At the r²SCAN level, tetragonal HfZr2Al (P4/mmm) shows a ρ_calc of 7.78 g/cm^3, a formation energy with respect to competing phases of 20 meV/atom, an E_coh of 5.62 eV per atom and a density of states at the Fermi energy of 0.72 per eV per atom.
At the r²SCAN level, tetragonal ordered K0.5Na0.5Mn2P2 (P4/mmm) shows a ρ_calc of 3.54 g/cm^3, a formation energy with respect to competing phases of 5 meV/atom, an E_coh of 3.50 eV per atom and a density of states at the Fermi energy of 0.20 per eV per atom.